HfZrO2Se2 [Pmm2] by PBEsol → lowest Γ-point phonon frequency excluding acoustic modes (imaginary reported as negative) 53.84 cm^-1
In4C3 [R-3m] by r2SCAN → elastic stiffness constant C33 167.2 GPa, elastic stiffness constant C44 57.81 GPa, Voigt-Reuss-Hill Poisson ratio ν_VRH 0.266, longitudinal acoustic velocity (polycrystalline average) 5.205 km/s, polycrystalline shear wave velocity 2.938 km/s, Debye temperature derived from elastic moduli 378.4 K
IrCoSi4 [P4/mmm] by r2SCAN → calculated band gap Eg 0.0 eV
AgAl2S4 [P-42m] by HISS → density of states within about 0.2 eV of the Fermi energy 0.480 states/eV per atom
ordered Ba0.5Ca0.5ZnSn [Imm2], at 1 GPa by r2SCAN → calculated band gap Eg 0.0 eV
B4SbAsP2 [Pm] by GFN1-xTB (tight binding) → electron effective mass m* 0.53 m_e
C6H5I2N [P212121], -1% biaxial strain in the (010) plane by rVV10 → strain-induced change in total energy 0.154 meV/atom, average of the two in-plane principal stresses (tension taken as positive) -0.151 GPa
InGaWO6 [P-31c] by SCAN+rVV10 → electron effective mass m* 1.35 m_e
MnVSe5 [P21/m] by rVV10 → ΔHf -0.4 eV/atom
Sr5Bi2OTe [P4/mmm] by SevenNet-0 (machine-learned potential) (remark: without LO-TO splitting) → highest Γ-point phonon frequency 262 cm^-1
MnCrMo2 [Fm-3m] by r2SCAN → mean atomic volume 13 Å3/atom
Sc5Ge3 [P63/mcm], +2.4% uniaxial strain along [1-100] by HSE06 → mean atomic volume 20 Å3/atom